Computed values

When rhombohedral Nb$_{3}$Fe$_{8}$Ni (R3m, rhombohedral) is calculated with r²SCAN + SOC, the MAE per unit volume is -0.016 MJ/m³ and the E$_{MAE}$ is -0.0018 meV per magnetic atom.
We ran r2SCAN meta-GGA on the tantalum nitride/In$_{2}$AsP(110) interface and found that its interface energy is 0.56 J/m^2.
We ran r²SCAN+rVV10 shifted to the HSE06 gap on monoclinic SiTe (C2, monoclinic) and found that its linear absorption coefficient (direct transitions, 589 nm) is 15 per μm.
When Fe on Ge's site in Ge4SeS3 (P-1) (site 2i at 0.38 0.25 0.88) is calculated with r²SCAN+rVV10 with HSE06 band edges (remark: further charges may be stable), the E(0/-) - E$_{VBM}$ is 1.12 eV, the E$_{CBM}$ - E(0/-) is 0.51 eV, the E(-/2-) - E$_{VBM}$ is 1.42 eV, the E$_{CBM}$ - E(-/2-) is 0.21 eV, the E(2-/3-) - E$_{VBM}$ is 1.48 eV and the E$_{CBM}$ - E(2-/3-) is 0.15 eV.
We ran HSE06 hybrid DFT on the Al-Al pair (Al$_\text{Si}$–Al$_\text{Si}$) in quartz (SiO$_{2}$) (P3$_{2}$21, trigonal) (remark: the host may rearrange around Al_Si–Al_Si(+1); shallow levels aren't counted) and found that its maximum stable defect charge q is 1 e.
We ran r²SCAN + SOC on tetragonal Mn$_{2}$Co$_{2}$NiPtAl$_{2}$ (P$\bar{4}$m2, tetragonal) and found that its MAE per unit volume is -0.50 MJ/m³ and its E$_{MAE}$ is -0.063 meV per magnetic atom.
We ran r2SCAN meta-GGA on monoclinic Ca$_{6}$LaZn$_{2}$ (C2/m, monoclinic) and found that its electric field gradient V$_{zz}$ at La is -7.58 ×10²¹ V/m², its La-site field-gradient asymmetry parameter is 0.18, its unsigned quadrupole coupling constant (QCC) of La is 37.7 MHz, its La NQR frequency ν$_{NQR}$ (highest line) is 8.06 MHz, its electric field gradient V$_{zz}$ at Zn is -1.63 ×10²¹ V/m² and its Zn-site field-gradient asymmetry parameter is 0.43.
We ran r2SCAN meta-GGA on Sc7Ir2S2 (Imm2) and found that its electric field gradient V$_{zz}$ at Ir is -37.8 ×10²¹ V/m², its Ir-site field-gradient asymmetry parameter is 0.81, its unsigned quadrupole coupling constant (QCC) of Ir is 746 MHz and its Ir NQR frequency ν$_{NQR}$ (highest line) is 411 MHz.
We ran DD-RSH-CAM on a missing O atom in trigonal LiInMo$_{3}$O$_{8}$ (P3m1, trigonal) (crystallographic site 3d, (x, y, z) = (0.16, 0.84, 0.78)) and found that its E(-/2-) - E$_{VBM}$ is 2.46 eV and its E$_{CBM}$ - E(-/2-) is 0.68 eV.
We ran r²SCAN+rVV10 shifted to the HSE06 gap on triclinic C$_{6}$H$_{18}$N$_{16}$O$_{6}$ (P$\bar{1}$, triclinic) and found that its V$_{d}$ is 6.8.
When monoclinic La$_{6}$AuAs$_{5}$ (C2/m, monoclinic) is calculated with r²SCAN+rVV10, the electric field gradient V$_{zz}$ at Au is -3.84 ×10²¹ V/m², the Au-site field-gradient asymmetry parameter is 0.72, the unsigned quadrupole coupling constant (QCC) of Au is 50.7 MHz and the Au NQR frequency ν$_{NQR}$ (highest line) is 27.5 MHz.
When substitutional N on the S site in zincblende MgS is calculated with r²SCAN with HSE06 band edges (remark: further charges may be stable), the E(2+/0) - E$_{VBM}$ is 0.46 eV.
When a C interstitial defect in Si$_{3}$N$_{4}$ glass is calculated with HSE06 hybrid DFT (remark: this method failed its lab check in oxides; a learned potential made the glass), the standard deviation of the (+2/+1) charge transition level above the VBM across sites is 0.74 eV, the standard deviation of the (+1/0) charge transition level above the VBM across sites is 0.76 eV, the standard deviation of the (0/-1) charge transition level above the VBM across sites is 0.40 eV, the standard deviation of the (-1/-2) charge transition level above the VBM across sites is 0.69 eV, the standard deviation of the (+2/0) charge transition level above the VBM across sites is 0.62 eV and the standard deviation of the (0/-2) charge transition level above the VBM across sites is 0.51 eV.
When Te$_{0.61}$As$_{0.39}$ glass is calculated with r²SCAN with HSE06's shift, the calculated Tauc band gap is 0.848 eV and the n (λ = 1550 nm) is 4.002.
When hexagonal Sr$_{5}$O(PO$_{4}$)$_{3}$ (P6$_{3}$/m, hexagonal) (calculated at 300 K) is calculated with r2SCAN meta-GGA, the κ$_{ph}$ ∥ a is 1.2 W/mK, the b-axis lattice thermal conductivity is 1.2 W/mK and the κ$_{L}$ along c is 1.3 W/mK.
We ran r²SCAN + SOC on orthorhombic MnGaSe$_{3}$ (Cmc2$_{1}$, orthorhombic) and found that its m$_{orb}$(Mn) for M ∥ c is 0.024 Bohr magnetons and its Mn orbital magnetic moment (spin quantization axis along b) is 0.017 Bohr magnetons.
When C34H22N2S6 (P-1) is calculated with r²SCAN+rVV10 shifted to the HSE06 gap, the linear absorption coefficient (direct transitions, 589 nm) is 19 per μm.
We ran HSE06 + SOC on free holes in triclinic C$_{7}$H$_{7}$LaN$_{2}$O$_{8}$ (P$\bar{1}$, triclinic) (remark: The holes are so heavy that they may hop rather than move in bands, which the calculation assumes) and found that its peak thermoelectric power factor per relaxation time at room temperature is 1.7 ×10¹⁰ W/(m K² s), its peak thermoelectric power factor per relaxation time at 600 K is 2.5 ×10¹⁰ W/(m K² s) and its peak thermoelectric power factor per relaxation time at 900 K is 3.3 ×10¹⁰ W/(m K² s).
When the 197Au Mössbauer spectrum of Ba2AuPaTe5 (Cmc21) is calculated with r²SCAN+rVV10, the Au Mössbauer ΔE$_{Q}$ is 1.59 mm/s, the electric field gradient V$_{zz}$ at Au is 14.1 ×10²¹ V/m² and the Au-site field-gradient asymmetry parameter is 0.59.
When a C interstitial defect in beta-Ga$_{2}$O$_{3}$ (C2/m, monoclinic) (Δμ at the growth limit of lowest defect ΔH$_{f}$) is calculated with r²SCAN with HSE06 band edges, the defect formation energy at the valence band maximum (q = +4) is -5.37 eV, the defect formation energy at the valence band maximum (q = +2) is -1.12 eV and the defect formation energy at the valence band maximum (q = 0) is 5.42 eV.
We ran r2SCAN meta-GGA on the 193Ir Mössbauer spectrum of La2IrO6 (P21/c) and found that its Ir Mössbauer ΔE$_{Q}$ is -1.20 mm/s, its electric field gradient V$_{zz}$ at Ir is -6.87 ×10²¹ V/m² and its Ir-site field-gradient asymmetry parameter is 0.92.
We ran r²SCAN+rVV10 on the antimony(0001)/Sr-terminated SrVO$_{3}$(001) (cubic perovskite structure) interface and found that its interfacial spacing d is 3.29 Å.
When monoclinic RbMgMnCl$_{6}$ (C2, monoclinic) is calculated with r²SCAN + SOC, the orbital moment μ$_{L}$ of Mn for spins parallel to [1 0 −0.65] is -0.008 Bohr magnetons and the orbital moment μ$_{L}$ of Mn for spins parallel to [0.82 0 1] is 0.005 Bohr magnetons.
When hexagonal ThHg$_{3}$ (P6$_{3}$/mmc, hexagonal) is calculated with r2SCAN meta-GGA, the unsigned quadrupole coupling constant (QCC) of Hg is 163 MHz and the Hg NQR frequency ν$_{NQR}$ (highest line) is 92.4 MHz.